First-principles data

formula, space group, theory, spin moment per Nb atom [Bohr magnetons], spin moment per Cr atom [Bohr magnetons]
C15 NbCr₂, "Fd3̄m, #227", rVV10, 0.00, 0.00